Computed values

1. BeAlSiPN2 (Cc): GGA-PBEsol polycrystalline longitudinal sound velocity 9.875 km s⁻¹, isotropic aggregate VS 5.721 km s⁻¹, Debye temperature ΘD from the average sound velocity 842.0 K
2. Cu4PtCoSc6 (C2/m): GGA-PBEsol polycrystalline longitudinal sound velocity 5.112 km s⁻¹, isotropic aggregate VS 2.648 km s⁻¹, Debye temperature ΘD from the average sound velocity 347.7 K